CrAgTeF2 [No. 10], O-for-F substitution (O_F), 1 in 12 | PBEsol | density of states within about 0.4 eV of the Fermi level 0.298 states/eV per atom | spin polarisation near the Fermi level 62.20 % | net spin moment of the cell 19.32 μB | largest spin moment on one atom 2.825 μB
CaAu7 [Fm-3m], neutral Au vacancy (next to 10 Au and 2 Ca), 32-atom cell | r²SCAN+SOC | density of states within about 0.4 eV of the Fermi level 0.334 states/eV per atom
Ni6In2C [P4/mmm] | r2SCAN | density of states within about 0.4 eV of the Fermi level 0.620 states/eV per atom
Co2B [No. 140], F-for-B substitution (F_B), 1 in 8 | r²SCAN+rVV10 | density of states within about 0.4 eV of the Fermi level 0.760 states/eV per atom | spin polarisation near the Fermi level -59.12 % | net spin moment of the cell 22.62 μB | largest spin moment on one atom 1.729 μB